DFT results

According to r²SCAN, KHgF4 in I4/mcm has a number of electrons in occupied 3p states per K atom of 6.0, a barycentre of the filled part of the K 3p band referenced to the valence band edge Ev of -9.84 eV, a number of electrons in occupied 5d states per Hg atom of 9.5, a barycentre of the filled part of the Hg 5d band referenced to the valence band edge Ev of -5.21 eV, a number of electrons in occupied 2p states per F atom of 5.6 and a barycentre of the filled part of the F 2p band referenced to the valence band edge Ev of -2.23 eV.